| Crystal | System | Theory | Remark | Result |
|---|---|---|---|---|
| surface species AlH(pentane-2,4-dionato) on aluminum/cobalt-terminated CoAl(110) | acac: acetylacetonate | optB88-vdW//rev-vdW-DF2 | the same calculation in rev-vdW-DF2 missed its lab check | ΔEf [Al(s), CH4(g), H2O(g), H2(g) reference] 1.13 eV |
| HCO on Ir(111) | - | rev-vdW-DF2 | this method missed its lab check | formation energy (gas-phase references: CH4, H2O, H2) 1.14 eV |
| single N-for-O substitution in a low-density model of amorphous InGaZnO4 at 5.24 g/cm³ | at an O site originally bonded to Ga at 1.86 Å, Ga at 1.88 Å, Zn at 2.04 Å, Fermi level at the conduction band minimum, against ½N2 and ½O2 | HSE | a learned potential made the glass; not checked against measurements, and a related check on crystals missed; one site in one model | E^f (q = +1) 5.65 eV; E^f (q = -1) 3.64 eV |
| CH3CH2C(O)CHCCHC on Ru(0001) | - | r2SCAN+rVV10//rev-vdW-DF2 | the same calculation in rev-vdW-DF2 missed its lab check | formation energy (gas-phase references: CH4, H2O, H2) 6.03 eV |
| AlH(acac) adsorbed on Al/Ni-terminated NiAl(110) | acac: acetylacetonate | RPBE//rev-vdW-DF2 | the same calculation in rev-vdW-DF2 missed its lab check | ΔEf [Al(s), CH4(g), H2O(g), H2(g) reference] 4.20 eV |
| O interstitial in amorphous In-Ga-Zn-O (In:Ga:Zn = 1:3:6) | at a site where it rests at charge 0 as a peroxide ion, with O bonded to Ga at 1.88 Å, Zn at 2.04 Å, and O bonded to Ga at 1.99 Å, Zn at 2.00 Å, Fermi level at the conduction band minimum, against ½O2 | HISS | a learned potential made the glass; not checked against measurements, and a related check on crystals missed; one site in one model | E^f (q = 0) 1.23 eV; E^f (q = -2) -1.57 eV |
| interstitial O near the interface of amorphous SiO2 on amorphous InGaZnO4 | 6.2 Å into the amorphous InGaZnO4 from interface 2, bonded to 1 In + 1 O + 1 Zn at charge +2, bonded to 2 Ga + 1 In + 1 Zn at charge -2, Fermi level at the VBM of amorphous InGaZnO4, against O2 molecules | r²SCAN | one site in one model; includes a wider rearrangement of the stack; not converged with the cell's size; its depth differs with its charge; not checked against measurements | defect formation energy E_f for q = -2 3.10 eV |
| hydrogen adatom on the silicon-terminated Mo3Si(110) surface | - | optB88-vdW//rev-vdW-DF2 | the same calculation in rev-vdW-DF2 missed its lab check | formation energy relative to H2(g) -0.02 eV |
| Mo(NH)Br3(ads) on β-Mo2N(001) (Mo/N-term.) | - | optB88-vdW//rev-vdW-DF2 | the same calculation in rev-vdW-DF2 missed its lab check; the program warned about an electronic state | ΔEf [Mo(s), HBr(g), NH3(g), H2(g) reference] -6.04 eV |
| O2 interstitial in amorphous In-Ga oxide with a cation ratio of In:Ga = 2:1 | at a site beside a void where it rests at charge 0 as a triplet O2 molecule, with O bonded to In at 2.46 Å, and O bonded to no metal, Fermi level at the conduction band minimum, against O2 gas | DD-PBE0 | a learned potential made the glass; not checked against measurements, and a related check on crystals missed; without dispersion; one site in one model | E^f (q = 0) 2.46 eV; E^f (q = -1) 0.73 eV; E^f (q = -2) -0.39 eV |
| V_O near the interfaces of SiO2 on polar-terminated GaN | 4.1 Å into the amorphous SiO2 from interface 2, the N face, (000-1), of GaN against SiO2, at a site bonded to 2 Si, Fermi level at the VBM of GaN, against O2 molecules | r²SCAN | one site in one model; not checked against measurements | defect formation energy E_f for q = +2 4.45 eV; defect formation energy E_f for q = +1 4.83 eV; defect formation energy E_f for q = 0 5.17 eV |
| O-site Cl in amorphous In-Ga mixed oxide ([In]:[Ga] = 1:2) | at an O site originally bonded to Ga at 1.82 Å, In at 2.10 Å, In at 2.21 Å, Fermi level at the conduction band minimum, against ½Cl2 and ½O2 | HSE06 (relaxed in HSE06) | a learned potential made the glass; not checked against measurements; one site in one model | E^f (q = +1) 1.49 eV |